1. Ta_Mo with an adjacent Te vacancy in freestanding single-layer 2H-MoTe2: r²SCAN+rVV10 (remark: not checked against measurements) formation energy when neutral (from bcc Ta, bcc Mo and solid Te) 2.25 eV